* wurtzite GaN, As_N-Be_Ga, charge 0, spin 1/2, about Cs symmetry, nucleus: N with 1 Be at 1.73 Å and 3 Ga at 1.94 to 1.98 Å, 3.02 Å from the atom with the most spin: PBEsol on HSE06 geometries isotropic hyperfine parameter A_iso of ¹⁴N 8.21 MHz, ¹⁴N anisotropic hyperfine constant b (A∥ = a + 2b) 3.62 MHz, integrated spin magnetization in the atom's Voronoi volume 0.072 electrons
* cubic boron nitride [F$\bar{4}$3m], Zn dopant on a B site, charge +1, spin 1, about C3v symmetry, nucleus: N with 4 B at 1.55 to 1.57 Å, 2.38 Å from the atom with the most spin, mean of 3 alike: r2SCAN on HSE06 geometries (remark: in a test radical the isotropic part was over 25% off the all-electron value) isotropic hyperfine parameter A_iso of ¹⁴N 1.70 MHz, ¹⁴N anisotropic hyperfine constant b (A∥ = a + 2b) 1.10 MHz
* wurtzite AlN [P63mc], Mg on Al's site next to Mg on Al's site, charge 0, spin 1, about Cs symmetry, nucleus: N with 2 Al at 1.87 Å and 2 Mg at 2.02 to 2.19 Å, with the most spin: PBEsol on HSE06 geometries isotropic hyperfine parameter A_iso of ¹⁴N 5.29 MHz, ¹⁴N anisotropic hyperfine constant b (A∥ = a + 2b) 11.9 MHz, ¹⁴N quadrupole coupling constant e²qQ/h 4.15 MHz, integrated spin magnetization in the atom's Voronoi volume 0.533 electrons
* beta-Si3N4, Cd_Si defect, charge -1, spin 1/2, about Cs symmetry, nucleus: N with 3 Si at 1.72 to 1.74 Å, 2.73 Å from the atom with the most spin, mean of 2 alike: r2SCAN on HSE06 geometries (remark: in a test radical the isotropic part was over 25% off the all-electron value) isotropic hyperfine parameter A_iso of ¹⁴N 1.81 MHz, ¹⁴N anisotropic hyperfine constant b (A∥ = a + 2b) 1.66 MHz